Computed values

Calculations on W on Hf's site next to interstitial H in monoclinic HfO2 (P21/c) (net spin 2 μB at charge +1 and 1 μB at charge 0, in a metastable form at charge +1) with HSE06 (remark: a lower electronic state was found; the carrier changes its orbital on the way; one vibration describes it poorly; the host also self-traps holes; such barriers missed their lab check, and real ones can be far lower) yield a classical capture barrier from the configuration-coordinate curves (hole capture at charge 0) of 0.13 eV and a Marcus capture barrier (hole capture at charge 0) of 0.06 eV.